Computed values

[PBE+D3(BJ)] BiSbI6 (space group R3): average electron effective mass = 0.50 m0
[DFT (LDA)] MnFeNi (space group P3m1): average DOS within approximately ±0.2 eV of the Fermi level = 1.266 states/eV per atom, mean magnitude of the group velocity on the Fermi surface = 2.823 10⁵ m/s
[SevenNet-0 (machine-learned potential)] Hf2InLiO6 (space group R3, rhombohedral) (remark: without LO-TO splitting): maximum zone-center phonon frequency (no LO-TO splitting) = 653 cm-1
[DFT (LDA)] epsilon-Cu3Sn (space group Pmmn), +1.5% biaxial strain in the (001) plane, other dimensions held: average DOS within approximately ±0.2 eV of the Fermi level = 0.261 states/eV per atom, strain energy E_s = 5.324 meV per atom, mean in-plane stress (negative in compression) = 4.464 GPa
[CHGNet 0.3.0 (machine-learned potential)] Cu2CaSrO4 (space group I4/mmm, tetragonal), +1% biaxial strain in the (001) plane: strain energy E_s = 2.530 meV per atom, mean in-plane stress (negative in compression) = 3.172 GPa
[PET-OMat-S (machine-learned potential)] Ni3CoO4 (space group Cmmm, orthorhombic), +1% uniaxial strain along [001]: volume = 9.6 A^3/atom
[DFT-PBEsol] B2 nickel titanium (space group Pm-3m, cubic) (remark: without LO-TO splitting): maximum zone-center phonon frequency (no LO-TO splitting) = 213 cm-1
[DFT-PBEsol] TiZrHfN3 (space group P3m1, trigonal), -2% uniaxial strain along [0001]: volume = 10.8 A^3/atom